Computed values

When MgPtTaO6 [P4_2nm] is calculated with r²SCAN, the states at Fermi level with spin-orbit coupling is 0.47 per eV per atom and the cohesive energy with spin-orbit coupling is 5.55 eV/atom.
When PdAuBi [I4mm] is calculated with r²SCAN, the states at Fermi level with spin-orbit coupling is 0.35 per eV per atom.
When La8Ir3PTe4 [R-3m] is calculated with r2SCAN+rVV10, the states at Fermi level with spin-orbit coupling is 0.64 per eV per atom.
We ran r²SCAN on PdPtCuAu [P4mm] and found that its states at Fermi level with spin-orbit coupling is 0.61 per eV per atom.
We ran r²SCAN on Gd5Sn3O [I4/mcm] and found that its states at Fermi level with spin-orbit coupling is 0.34 per eV per atom.
We ran r²SCAN on Ir2CoSi [Cmcm] and found that its states at Fermi level with spin-orbit coupling is 0.55 per eV per atom and its cohesive energy with spin-orbit coupling is 5.81 eV/atom.
We ran r²SCAN on Mg8PtIn2 [Immm] and found that its states at Fermi level with spin-orbit coupling is 0.33 per eV per atom.
When SrPdPt2 [R-3m] is calculated with r²SCAN, the states at Fermi level with spin-orbit coupling is 0.62 per eV per atom.
We ran r²SCAN on TiTaMo [C2/m] and found that its states at Fermi level with spin-orbit coupling is 0.91 per eV per atom.
When CrFeIr6 [P-6m2] is calculated with r²SCAN, the states at Fermi level with spin-orbit coupling is 0.80 per eV per atom and the cohesive energy with spin-orbit coupling is 5.94 eV/atom.
When Ti3Pt2Ga [P4/mmm] is calculated with r²SCAN, the states at Fermi level with spin-orbit coupling is 0.54 per eV per atom.
When NbRhPtZn [I-4m2] is calculated with r²SCAN, the states at Fermi level with spin-orbit coupling is 0.33 per eV per atom and the cohesive energy with spin-orbit coupling is 5.19 eV/atom.